We ran r2SCAN on LaNiPN (P4/nmm) (remark: metallic, and in good metals electrons carry most of the heat) and found that its bulk over shear modulus is 1.80, its longitudinal sound speed is 6.34 km/s, its transverse sound speed is 3.58 km/s, its mean sound speed is 3.98 km/s, its Debye temperature is 484 K and its minimum lattice thermal conductivity is 1.3 W/(m K).

We ran r2SCAN on Y6ZnIn (I4/mmm) (remark: metallic, and in good metals electrons carry most of the heat) and found that its bulk over shear modulus is 1.57, its longitudinal sound speed is 4.26 km/s, its transverse sound speed is 2.50 km/s, its mean sound speed is 2.77 km/s, its Debye temperature is 268 K and its minimum lattice thermal conductivity is 0.54 W/(m K).

We ran r2SCAN on ZrNbMo2 (P4/mmm) (remark: metallic, and in good metals electrons carry most of the heat) and found that its bulk over shear modulus is 4.81, its longitudinal sound speed is 5.10 km/s, its transverse sound speed is 2.06 km/s, its mean sound speed is 2.33 km/s, its Debye temperature is 267 K and its minimum lattice thermal conductivity is 0.76 W/(m K).

When V₄RuGa (P4/mmm, No. 123) is calculated with r2SCAN (remark: metallic, and in good metals electrons carry most of the heat), the bulk over shear modulus is 1.67, the longitudinal sound speed is 6.63 km/s, the transverse sound speed is 3.83 km/s, the mean sound speed is 4.25 km/s, the Debye temperature is 529 K and the minimum lattice thermal conductivity is 1.4 W/(m K).

When Y₃Zr₂TaN₆ (C2/m, No. 12) is calculated with r2SCAN (remark: metallic, and in good metals electrons carry most of the heat), the bulk over shear modulus is 1.43, the longitudinal sound speed is 7.54 km/s, the transverse sound speed is 4.54 km/s, the mean sound speed is 5.02 km/s, the Debye temperature is 639 K and the minimum lattice thermal conductivity is 1.7 W/(m K).

When CrPd6Bi (P4/mmm) is calculated with r2SCAN (remark: metallic, and in good metals electrons carry most of the heat), the bulk over shear modulus is 3.30, the longitudinal sound speed is 4.31 km/s, the transverse sound speed is 2.00 km/s, the mean sound speed is 2.25 km/s, the Debye temperature is 266 K and the minimum lattice thermal conductivity is 0.73 W/(m K).

When LaAuIn₂ (I4/mmm, No. 139) is calculated with r2SCAN (remark: metallic, and in good metals electrons carry most of the heat), the bulk over shear modulus is 2.80, the longitudinal sound speed is 3.17 km/s, the transverse sound speed is 1.56 km/s, the mean sound speed is 1.75 km/s, the Debye temperature is 177 K and the minimum lattice thermal conductivity is 0.40 W/(m K).

We ran r2SCAN+U on melilite-type K₂CoV₂O₇ and found that its bulk over shear modulus is 2.23, its longitudinal sound speed is 4.78 km/s, its transverse sound speed is 2.54 km/s, its mean sound speed is 2.83 km/s, its Debye temperature is 331 K and its minimum lattice thermal conductivity is 0.84 W/(m K).

We ran r2SCAN on ScMgNiGa (F4̄3m, No. 216) (remark: metallic, and in good metals electrons carry most of the heat) and found that its bulk over shear modulus is 2.12, its longitudinal sound speed is 5.42 km/s, its transverse sound speed is 2.92 km/s, its mean sound speed is 3.26 km/s, its Debye temperature is 383 K and its minimum lattice thermal conductivity is 0.98 W/(m K).

When Sn₂IF₃ (Cmcm, No. 63) is calculated with r2SCAN, the bulk over shear modulus is 2.13, the longitudinal sound speed is 2.49 km/s, the transverse sound speed is 1.34 km/s, the mean sound speed is 1.49 km/s, the Debye temperature is 156 K and the minimum lattice thermal conductivity is 0.35 W/(m K).

We ran r2SCAN+U on Ca2Cr2O5 (Ima2) and found that its bulk over shear modulus is 2.12, its longitudinal sound speed is 7.57 km/s, its transverse sound speed is 4.08 km/s, its mean sound speed is 4.55 km/s, its Debye temperature is 588 K and its minimum lattice thermal conductivity is 1.6 W/(m K).

We ran r2SCAN on Mg4Cu2Ga3 (C2/m) (remark: metallic, and in good metals electrons carry most of the heat) and found that its bulk over shear modulus is 2.13, its longitudinal sound speed is 4.74 km/s, its transverse sound speed is 2.55 km/s, its mean sound speed is 2.84 km/s, its Debye temperature is 327 K and its minimum lattice thermal conductivity is 0.81 W/(m K).

We ran r2SCAN+rVV10 on Y₄ScTe₅ (I4/mmm, No. 139) (remark: metallic, and in good metals electrons carry most of the heat) and found that its bulk over shear modulus is 2.34, its longitudinal sound speed is 4.14 km/s, its transverse sound speed is 2.16 km/s, its mean sound speed is 2.42 km/s, its Debye temperature is 237 K and its minimum lattice thermal conductivity is 0.51 W/(m K).

When CoZn₃ (I4/mmm, No. 139) is calculated with r2SCAN (remark: metallic, and in good metals electrons carry most of the heat), the bulk over shear modulus is 2.21, the longitudinal sound speed is 4.92 km/s, the transverse sound speed is 2.62 km/s, the mean sound speed is 2.92 km/s, the Debye temperature is 374 K and the minimum lattice thermal conductivity is 1.0 W/(m K).

When Cr₃O₅ (C2/c, No. 15) is calculated with r2SCAN+U, the bulk over shear modulus is 1.86, the longitudinal sound speed is 8.61 km/s, the transverse sound speed is 4.82 km/s, the mean sound speed is 5.36 km/s, the Debye temperature is 744 K and the minimum lattice thermal conductivity is 2.2 W/(m K).

When Sc₃Pt₄Ge₄ (Immm, No. 71) is calculated with r2SCAN (remark: metallic, and in good metals electrons carry most of the heat), the bulk over shear modulus is 2.33, the longitudinal sound speed is 4.82 km/s, the transverse sound speed is 2.52 km/s, the mean sound speed is 2.82 km/s, the Debye temperature is 325 K and the minimum lattice thermal conductivity is 0.83 W/(m K).

We ran r2SCAN on RbLaO₂ (R3̄m, No. 166) and found that its bulk over shear modulus is 1.94, its longitudinal sound speed is 4.73 km/s, its transverse sound speed is 2.61 km/s, its mean sound speed is 2.91 km/s, its Debye temperature is 321 K and its minimum lattice thermal conductivity is 0.76 W/(m K).

When VGaAl₂ (I4̄m2, No. 119) is calculated with r2SCAN (remark: metallic, and in good metals electrons carry most of the heat), the bulk over shear modulus is 1.24, the longitudinal sound speed is 7.37 km/s, the transverse sound speed is 4.59 km/s, the mean sound speed is 5.06 km/s, the Debye temperature is 621 K and the minimum lattice thermal conductivity is 1.6 W/(m K).

We ran r2SCAN on CrMnRu₂ (Amm2, No. 38) (remark: metallic, and in good metals electrons carry most of the heat) and found that its bulk over shear modulus is 1.76, its longitudinal sound speed is 5.76 km/s, its transverse sound speed is 3.27 km/s, its mean sound speed is 3.64 km/s, its Debye temperature is 457 K and its minimum lattice thermal conductivity is 1.2 W/(m K).

When BaIr₂Al₂ (P4/nmm, No. 129) is calculated with r2SCAN (remark: metallic, and in good metals electrons carry most of the heat), the bulk over shear modulus is 2.49, the longitudinal sound speed is 3.99 km/s, the transverse sound speed is 2.04 km/s, the mean sound speed is 2.29 km/s, the Debye temperature is 250 K and the minimum lattice thermal conductivity is 0.61 W/(m K).

We ran r2SCAN+rVV10 on NaNbO(SeO3)2 (Cmc21) and found that its bulk over shear modulus is 1.20, its longitudinal sound speed is 4.49 km/s, its transverse sound speed is 2.82 km/s, its mean sound speed is 3.11 km/s, its Debye temperature is 386 K and its minimum lattice thermal conductivity is 0.98 W/(m K).

When CsAlSbH (R3m, No. 160) is calculated with r2SCAN+rVV10, the bulk over shear modulus is 1.61, the longitudinal sound speed is 3.64 km/s, the transverse sound speed is 2.12 km/s, the mean sound speed is 2.35 km/s, the Debye temperature is 228 K and the minimum lattice thermal conductivity is 0.47 W/(m K).

We ran r2SCAN on Y₅ScAl₄ (P4/mmm, No. 123) (remark: metallic, and in good metals electrons carry most of the heat) and found that its bulk over shear modulus is 1.60, its longitudinal sound speed is 5.28 km/s, its transverse sound speed is 3.08 km/s, its mean sound speed is 3.42 km/s, its Debye temperature is 350 K and its minimum lattice thermal conductivity is 0.75 W/(m K).

We ran r2SCAN on Rb₃GaO₃ (C2/m, No. 12) and found that its bulk over shear modulus is 2.73, its longitudinal sound speed is 3.66 km/s, its transverse sound speed is 1.81 km/s, its mean sound speed is 2.04 km/s, its Debye temperature is 223 K and its minimum lattice thermal conductivity is 0.55 W/(m K).